Computed values

CsCl-type NiAl(110) with one adsorbed Si atom per cell, 93 Å² surface cell by r²SCAN → mean Al-Si nearest-neighbour distance for bonds between added atoms and the substrate 2.67 Å, mean Ni-Si nearest-neighbour distance for bonds between added atoms and the substrate 2.24 Å
CsCl-type RhAl(110) with one Si adatom per surface cell, slab supercell with a 100 Å² surface area per side by r²SCAN → mean Al-Si nearest-neighbour distance for bonds between added atoms and the substrate 2.80 Å, mean Rh-Si nearest-neighbour distance for bonds between added atoms and the substrate 2.28 Å